## AlGaMg₄Pd₂ [P6̄m2]
r²SCAN results
remark: doubtful: the k-mesh, or the interpolation on it, may be too coarse
density of states within about 0.4 eV of the Fermi level: 0.272 states/eV per atom

## C₆Ti₅V [C2/m], biaxial ε∥ = +1.5%, (100) plane
TM results
density of states within about 0.4 eV of the Fermi level: 0.262 states/eV per atom

## MoPt₄Se₁₀ [C2/m]
LDA results
density of states within about 0.4 eV of the Fermi level: 0.404 states/eV per atom
spin polarisation near the Fermi level: 11.05 %
largest spin moment on one atom: 1.019 μB

## Mo₃S₈V [P6̄m2], biaxial ε∥ = -1.5%, (0001) plane
vdW-DF2 results
density of states within about 0.4 eV of the Fermi level: 0.131 states/eV per atom
spin polarisation near the Fermi level: -40.15 %
largest spin moment on one atom: 1.047 μB
energy relative to the unstrained cell: 6.442 meV/atom
mean in-plane stress, positive in tension: -3.381 GPa

## IrO₈Ti₂W [Cmm2], pressurized to 10 GPa
r²SCAN results
density of states within about 0.4 eV of the Fermi level: 0.208 states/eV per atom

## Al₆LuY₂Zn₆ [Fmmm]
r²SCAN results
density of states within about 0.4 eV of the Fermi level: 0.249 states/eV per atom
shear modulus (Hill average): 58.78 GPa
Young's modulus (Hill average): 144.9 GPa
Poisson's ratio (Hill average): 0.233
longitudinal speed of sound in a polycrystal: 5.491 km/s
transverse speed of sound in a polycrystal: 3.241 km/s

## As₂Ta₃ [P4/m]
optB88-vdW+SOC results
density of states within about 0.4 eV of the Fermi level: 0.519 states/eV per atom

## Co₃Cu₆TiZr₂ [Cmcm]
r²SCAN+rVV10 results
density of states within about 0.4 eV of the Fermi level: 0.362 states/eV per atom

## Ag₃Ba₂O₆Y [P4/mmm], pressurized to 16 GPa
r²SCAN results
density of states within about 0.4 eV of the Fermi level: 0.095 states/eV per atom

## BCHf₄ [I4₁md]
LDA results
density of states within about 0.4 eV of the Fermi level: 0.756 states/eV per atom

## Ca₂Ni₁₁PdTa₂ [I4/mmm]
LDA results
density of states within about 0.4 eV of the Fermi level: 0.909 states/eV per atom

## AlFe₈Ti₃ [P3m1]
r²SCAN results
remark: doubtful
density of states within about 0.4 eV of the Fermi level: 0.575 states/eV per atom
spin polarisation near the Fermi level: -10.59 %
largest spin moment on one atom: 2.445 μB

## In₂Pt [I4/mcm]
GGA-PBEsol results
density of states within about 0.4 eV of the Fermi level: 0.393 states/eV per atom

## Co₅NiTi₆ [Immm]
GGA-PBEsol results
density of states within about 0.4 eV of the Fermi level: 1.174 states/eV per atom
spin polarisation near the Fermi level: 7.82 %
largest spin moment on one atom: 0.682 μB

## MnOs6Al5 [Cmmm]
AM05 results
density of states within about 0.4 eV of the Fermi level: 0.599 states/eV per atom
spin polarisation near the Fermi level: 6.86 %
largest spin moment on one atom: 2.343 μB

## Ba5As3 [P63/mcm]
r²SCAN results
density of states within about 0.4 eV of the Fermi level: 0.343 states/eV per atom